{"formula": "iron(II) chromate", "sg": "I-4, #82", "case": "share: 35", "xc": "HSE06 with 35% exact exchange", "band gap calculated using HSE06 with 35% Hartree–Fock exchange [eV]": 2.66}